First-principles data

- nickel chromium chloride NiCrCl6 (P-31m): r2SCAN+U+rVV10 imaginary part of the interband dielectric function at 0.5 eV 4.2, imaginary part of the interband dielectric function at 0.75 eV 2.6, imaginary part of the interband dielectric function at 1 eV 1.7, imaginary part of the interband dielectric function at 1.25 eV 0.72, imaginary part of the interband dielectric function at 1.5 eV 1.2, imaginary part of the interband dielectric function at 2 eV 0.57
- Cs3Ge2Cl9 (P3m1): r2SCAN+rVV10 average Bader charge of Cs 0.88 e, average Bader charge of Ge 1.52 e, average Bader charge of Cl -0.63 e
- La2AgSn2 intermetallic (C2/m): DFT-r2SCAN largest spin magnetic moment in an atom-centered sphere 0.23 μB
- MoPdPt6 intermetallic (P4/mmm): DFT-r2SCAN Mo 4d orbital occupancy per atom 5.0, occupied Mo 4d band centre relative to E_F -3.67 eV, Pd 4d orbital occupancy per atom 9.3, occupied Pd 4d band centre relative to E_F -2.62 eV, Pt 5d orbital occupancy per atom 8.9, occupied Pt 5d band centre relative to E_F -3.70 eV
- potassium thallium iodide K2TlI3 (Immm): r2SCAN+rVV10 normalized first moment of the occupied I 5p projected density of states about the VBM -1.26 eV
- rhodium tin antimonide Rh3Sn2Sb2 (P21/c): DFT-r2SCAN DOS at E_F 0.44 per eV per atom
- calcium copper platinum oxide CaCu3Pt4O12 (Im-3): DFT-r2SCAN Ca-site V_zz -0.008 ×10²¹ V/m², EFG asymmetry (Ca) 0.30, size of the Ca NMR quadrupolar coupling C_Q 0.0079 MHz, position of the highest-frequency peak in the calcium NQR spectrum 0.0017 MHz, Cu-site V_zz -4.47 ×10²¹ V/m², EFG asymmetry (Cu) 0.46
- LaRhCuSn2 intermetallic (P21/m): DFT-r2SCAN DOS at E_F 0.49 per eV per atom